gaseous SnMe3(dmp), name: (3-dimethylaminopropyl)trimethyltin by G0W0@ωB97X-D3(BJ)//ωB97X-D3(BJ) (remark: not checked against measurements) → binding energy of occupied level 2 (counted from the highest, with levels of like energy grouped) 9.4 eV, binding energy of occupied level 3 (counted from the highest, with levels of like energy grouped) 9.8 eV, binding energy of occupied level 4 (counted from the highest, with levels of like energy grouped) 12.0 eV, binding energy of occupied level 5 (counted from the highest, with levels of like energy grouped) 12.7 eV, binding energy of occupied level 6 (counted from the highest, with levels of like energy grouped) 13.1 eV, binding energy of occupied level 7 (counted from the highest, with levels of like energy grouped) 13.3 eV
gaseous In(hfac), name: (hexafluoroacetylacetonato)indium by G0W0@ωB97X-D3(BJ)//ωB97X-D3(BJ) (remark: not checked against measurements) → binding energy of occupied level 2 (counted from the highest, with levels of like energy grouped) 9.8 eV, binding energy of occupied level 3 (counted from the highest, with levels of like energy grouped) 10.8 eV, binding energy of occupied level 4 (counted from the highest, with levels of like energy grouped) 12.4 eV, binding energy of occupied level 5 (counted from the highest, with levels of like energy grouped) 13.8 eV, binding energy of occupied level 6 (counted from the highest, with levels of like energy grouped) 14.8 eV, binding energy of occupied level 7 (counted from the highest, with levels of like energy grouped) 15.1 eV
gaseous SnMe(NH2)3, name: triamido(methyl)tin by G0W0@ωB97X-D3(BJ)//ωB97X-D3(BJ) (remark: not checked against measurements) → binding energy of occupied level 2 (counted from the highest, with levels of like energy grouped) 9.5 eV, binding energy of occupied level 3 (counted from the highest, with levels of like energy grouped) 10.3 eV, binding energy of occupied level 4 (counted from the highest, with levels of like energy grouped) 11.3 eV, binding energy of occupied level 5 (counted from the highest, with levels of like energy grouped) 12.4 eV, binding energy of occupied level 6 (counted from the highest, with levels of like energy grouped) 13.0 eV, binding energy of occupied level 7 (counted from the highest, with levels of like energy grouped) 14.4 eV
gaseous In(OiPr), name: isopropoxoindium by G0W0@ωB97X-D3(BJ)//ωB97X-D3(BJ) (remark: not checked against measurements) → binding energy of occupied level 2 (counted from the highest, with levels of like energy grouped) 9.2 eV, binding energy of occupied level 3 (counted from the highest, with levels of like energy grouped) 10.4 eV, binding energy of occupied level 4 (counted from the highest, with levels of like energy grouped) 12.5 eV, binding energy of occupied level 5 (counted from the highest, with levels of like energy grouped) 13.4 eV, binding energy of occupied level 6 (counted from the highest, with levels of like energy grouped) 13.7 eV, binding energy of occupied level 7 (counted from the highest, with levels of like energy grouped) 14.6 eV
gaseous SnCl2(py), name: dichloro(pyridine)tin by G0W0@ωB97X-D3(BJ)//ωB97X-D3(BJ) (remark: not checked against measurements) → binding energy of occupied level 2 (counted from the highest, with levels of like energy grouped) 10.3 eV, binding energy of occupied level 3 (counted from the highest, with levels of like energy grouped) 10.7 eV, binding energy of occupied level 4 (counted from the highest, with levels of like energy grouped) 10.8 eV, binding energy of occupied level 5 (counted from the highest, with levels of like energy grouped) 11.1 eV, binding energy of occupied level 6 (counted from the highest, with levels of like energy grouped) 11.5 eV, binding energy of occupied level 7 (counted from the highest, with levels of like energy grouped) 11.9 eV
gaseous SnCl3(OCH2CF3), name: trichloro(2,2,2-trifluoroethoxo)tin by G0W0@ωB97X-D3(BJ)//ωB97X-D3(BJ) (remark: not checked against measurements) → binding energy of occupied level 2 (counted from the highest, with levels of like energy grouped) 12.2 eV, binding energy of occupied level 3 (counted from the highest, with levels of like energy grouped) 12.4 eV, binding energy of occupied level 4 (counted from the highest, with levels of like energy grouped) 12.8 eV, binding energy of occupied level 5 (counted from the highest, with levels of like energy grouped) 13.1 eV, binding energy of occupied level 6 (counted from the highest, with levels of like energy grouped) 14.2 eV, binding energy of occupied level 7 (counted from the highest, with levels of like energy grouped) 14.3 eV
gaseous Ga(NH2)3, name: triamidogallium by G0W0@ωB97X-D3(BJ)//ωB97X-D3(BJ) (remark: not checked against measurements) → binding energy of occupied level 2 (counted from the highest, with levels of like energy grouped) 10.4 eV, binding energy of occupied level 3 (counted from the highest, with levels of like energy grouped) 12.8 eV, binding energy of occupied level 4 (counted from the highest, with levels of like energy grouped) 15.9 eV, binding energy of occupied level 5 (counted from the highest, with levels of like energy grouped) 16.3 eV, binding energy of occupied level 6 (counted from the highest, with levels of like energy grouped) 25.0 eV, binding energy of occupied level 7 (counted from the highest, with levels of like energy grouped) 25.4 eV
gaseous ZnCl(NEtMe), name: chloro(ethylmethylamido)zinc by G0W0@ωB97X-D3(BJ)//ωB97X-D3(BJ) (remark: not checked against measurements) → binding energy of occupied level 2 (counted from the highest, with levels of like energy grouped) 11.5 eV, binding energy of occupied level 3 (counted from the highest, with levels of like energy grouped) 11.6 eV, binding energy of occupied level 4 (counted from the highest, with levels of like energy grouped) 12.8 eV, binding energy of occupied level 5 (counted from the highest, with levels of like energy grouped) 12.9 eV, binding energy of occupied level 6 (counted from the highest, with levels of like energy grouped) 12.9 eV, binding energy of occupied level 7 (counted from the highest, with levels of like energy grouped) 13.7 eV
gaseous Al(iPr), name: isopropylaluminium by G0W0@ωB97X-D3(BJ)//ωB97X-D3(BJ) (remark: not checked against measurements) → binding energy of occupied level 2 (counted from the highest, with levels of like energy grouped) 11.1 eV, binding energy of occupied level 3 (counted from the highest, with levels of like energy grouped) 12.1 eV, binding energy of occupied level 4 (counted from the highest, with levels of like energy grouped) 12.1 eV, binding energy of occupied level 5 (counted from the highest, with levels of like energy grouped) 13.7 eV, binding energy of occupied level 6 (counted from the highest, with levels of like energy grouped) 14.1 eV, binding energy of occupied level 7 (counted from the highest, with levels of like energy grouped) 15.1 eV
gaseous Te(OH)(OiPr), name: hydroxo(isopropoxo)tellurium by G0W0@ωB97X-D3(BJ)//ωB97X-D3(BJ) (remark: not checked against measurements) → binding energy of occupied level 2 (counted from the highest, with levels of like energy grouped) 10.6 eV, binding energy of occupied level 3 (counted from the highest, with levels of like energy grouped) 10.9 eV, binding energy of occupied level 4 (counted from the highest, with levels of like energy grouped) 12.2 eV, binding energy of occupied level 5 (counted from the highest, with levels of like energy grouped) 12.7 eV, binding energy of occupied level 6 (counted from the highest, with levels of like energy grouped) 12.9 eV, binding energy of occupied level 7 (counted from the highest, with levels of like energy grouped) 13.5 eV
gaseous In(OiPr)3, name: triisopropoxoindium by G0W0@ωB97X-D3(BJ)//ωB97X-D3(BJ) (remark: not checked against measurements) → binding energy of occupied level 2 (counted from the highest, with levels of like energy grouped) 10.0 eV, binding energy of occupied level 3 (counted from the highest, with levels of like energy grouped) 10.2 eV, binding energy of occupied level 4 (counted from the highest, with levels of like energy grouped) 10.9 eV, binding energy of occupied level 5 (counted from the highest, with levels of like energy grouped) 12.5 eV, binding energy of occupied level 6 (counted from the highest, with levels of like energy grouped) 12.7 eV, binding energy of occupied level 7 (counted from the highest, with levels of like energy grouped) 13.0 eV
gaseous InH2Ph, name: dihydrido(phenyl)indium by G0W0@ωB97X-D3(BJ)//ωB97X-D3(BJ) (remark: not checked against measurements) → binding energy of occupied level 2 (counted from the highest, with levels of like energy grouped) 9.7 eV, binding energy of occupied level 3 (counted from the highest, with levels of like energy grouped) 10.5 eV, binding energy of occupied level 4 (counted from the highest, with levels of like energy grouped) 12.1 eV, binding energy of occupied level 5 (counted from the highest, with levels of like energy grouped) 12.5 eV, binding energy of occupied level 6 (counted from the highest, with levels of like energy grouped) 13.0 eV, binding energy of occupied level 7 (counted from the highest, with levels of like energy grouped) 14.3 eV